Compound & System & Theory & Remark & Result \\
\hline
F diffusing outward at the Mo(111) surface & 1.9 F atoms/nm², from its most stable site up to 2.15 Å deep to that on the surface & RPBE on rescaled rev-vdW-DF2 geometries & not checked against measurements & overall electronic energy barrier (w/o ZPVE) 0.65 eV \\
fluorinated α-Al$_2$O$_3$ (0001) surface with an F coverage of 10.2 nm⁻² & ligand transfer F* + Al(C2H5)3 → C2H5* + AlF(C2H5)2, which hands C2H5 to a top Al atom (originally bonded to 2 O and 2 F), 1.37 nm² cell & RPBE//r2SCAN+rVV10 & r2SCAN+rVV10 missed its lab check on barriers; a higher saddle may lie on the way; a more strongly bound state lies off this path; the starting site has a lower form & highest overall barrier between any state and a later state, with the desorption step counted 0.30 eV \\